Calculated properties

Task: estimate the r²SCAN result for the (110) surface of MgSiSb2 (I-42d).
Answer: E_surf 0.56 J m⁻²

Task: estimate the r²SCAN result for zirconium titanium nitride (Zr2TiN4) (Pnma).
Answer: crystallographic density Dx 6.00 g cm⁻³, energy above the convex hull of competing phases 45 meV atom⁻¹ and cohesive energy 6.76 eV atom⁻¹